With MEAM (force field), we obtain for CrCo₅ [#38] a bulk modulus K of 200 GPa.